Computed values

compound & symmetry & functional & V_0 (RPA) [Å³ per atom] \\
\hline
Li4GeO3(O2) & Pmn21 & the RPA on the volume (on PBEsol's orbitals) & 8.49 \\